Calculated properties

According to DFT (LDA), Pd₃Pt₃Ag₂ [P2/m] has a density of states within about 0.4 eV of the Fermi level of 1.219 states/eV per atom. According to PET-OMAD-S (machine-learned potential), C14 Laves phase Na₂K has a bulk modulus of 6 GPa. At the HSE06+D3 level, SnF₃ [C2/m] (remark: without LO-TO splitting) shows a highest zone-center phonon of 533 cm-1. According to PET-OMat-S+D3(BJ) (machine-learned potential), Bi₂S₂Se [R3̄m] has a lowest optical phonon at the zone centre (negative if imaginary) of 42.24 cm⁻¹. According to PET-OMat-S (machine-learned potential), Ca6Ni3PdRh2 [Immm] has a bulk modulus of 57 GPa. At the DFT-HSE06 level, InGa2AlAs4 [Amm2] shows a density of 4.968 g/cm³, a mean distance to the nearest neighbour of 2.480 Å, a lattice constant a of 4.092 Å, a lattice constant b of 8.183 Å, a lattice constant c of 11.60 Å and a mean distance from In to its 4 nearest neighbours of 2.590 Å. According to MACE-MPA-0 (machine-learned potential), Ti4CN3 [P2/m] has a shear modulus (Hill average) of 178.4 GPa, a Young's modulus (Hill average) of 438.9 GPa, a Poisson's ratio (Hill average) of 0.230, a longitudinal speed of sound in a polycrystal of 9.785 km/s, a transverse speed of sound in a polycrystal of 5.791 km/s and an elastic Debye temperature of 899.2 K. At the DFT-r2SCAN level, ordered In₀.₂₅Al₀.₇₅N [Amm2] (biaxially strained by -1.5% in the (001) plane) shows a volume of 11.5 Å³/atom. At the TASK level, HfZrAu2 [P4mm] shows a density of states within about 0.2 eV of the Fermi level of 0.442 states/eV per atom and a mean Fermi velocity of 5.181 10⁵ m/s. According to DFT-PBEsol, Li₂AuSi [F4̄3m] has a volume of 13.6 Å³/atom. At the DFT-r2SCAN level, Mo₈NbW [P1̄] (remark: without LO-TO splitting) shows a highest zone-center phonon of 273 cm-1. At the N12-SX level, YTlSTe [R3m] shows a calculated smallest direct gap of 3.252 eV and a hole mass (harmonic mean over directions) of 0.373 m_e. According to r2SCAN+D3(BJ), WMo₃SSe₇ [P3m1] (at 1.5 gigapascals) has a lattice constant a of 3.267 Å, a lattice constant c of 25.36 Å, a density of 7.484 g/cm³, a mean distance to the nearest neighbour of 2.500 Å, a shortest distance from S to its first shell of neighbours of 2.414 Å and a longest distance from S to its first shell of neighbours of 2.414 Å. According to r2SCAN+D3(BJ), Al₅Ga [Cmmm] has a calculated band gap of 0.00 eV. According to r2SCAN+rVV10, W₃TaSe₄Te₄ [Pmm2] has a formation energy of -0.42 eV/atom. According to DFT-PBEsol, K₂SnTaO₆ [Fm3̄m] has a volume of 13.2 Å³/atom.